## In2Al2NAs3 (Amm2), neutral point defect V_{In} (next to 2 As and 2 N), 32-atom supercell, elemental reference states
HSE06 results
remark: doubtful: it includes the strain energy of another functional's geometry
formation energy E_f: 2.53 eV

## pyrite-type iron ditelluride, (001) surface plane, t_film = 15.4 Å
HSE06 results
remark: doubtful: this k-mesh is coarse for a metal
valence band maximum below the vacuum level: 5.63 eV

## PtAg3 (C2/m), (010) surface plane, t_film = 8.5 Å
r2SCAN results
remark: doubtful
electronic density of states near the Fermi level (within about 0.2 eV): 0.247 states/eV per atom

## La4InCl5 (C2/m), neutral La vacancy (next to 5 Cl and 1 In), 30-atom cell, from the pure elements
r2SCAN+SOC results
remark: doubtful: it includes the strain energy of another functional's geometry
formation energy E_f: 0.98 eV

## YPd6Sb4 (P-6m2), point defect Bi_{Sb} (6-fold site), 1 of 12 replaced
LDA results
electronic density of states near the Fermi level (within about 0.4 eV): 0.461 states/eV per atom

## Mg2HfO4 (C2/m), (100) surface plane, t_film = 21.1 Å
rev-vdW-DF2 results
electron affinity (EA): 2.61 eV

## HfMoSn3Se10 (Cm)
vdW-DF-cx results
electronic density of states near the Fermi level (within about 0.4 eV): 0.364 states/eV per atom

## C2N2H5Cl (Cmc21), 2D sheet, layer count 3
rSCAN results
average electron effective mass: 3.36 m0

## BaSrHfS4 (Cmmm)
HSE06 results
cell volume per atom: 26.7 Å³/atom

## FeCoZn (I4mm), (100) surface plane, t_film = 11.4 Å
HSE06 results
calculated band gap: 0.00 eV

## Cd2Hg2SSe3 (P3m1)
Stillinger-Weber (force field) results
remark: without LO-TO splitting
maximum zone-center phonon frequency (no LO-TO splitting): 341 1/cm

## nickel aluminum oxide spinel, point defect Zn_{Al}, 1 of 16 replaced
optB88-vdW results
electronic density of states near the Fermi level (within about 0.4 eV): 0.308 states/eV per atom
spin polarization near EF: -98.94 %
total spin magnetic moment of the cell: 17 Bohr magnetons
highest spin magnetic moment among all atomic sites: 1.658 Bohr magnetons